Calculated properties

compound; symmetry; theory; remark; maximum spin magnetic moment on a single atom [μ_B]
tetragonal SrCu₂B₂O₆; I4/mcm; r2SCAN; not the ground state; 0.671